First-principles data

the Bi2TiO5 (010) surface in Cmc2_1 was studied in r2SCAN meta-GGA, where its surface energy equals 0.67 J/m².
the LaEuMg4 (311) surface in F-43m was studied in r2SCAN+rVV10, where its surface energy equals 0.90 J/m².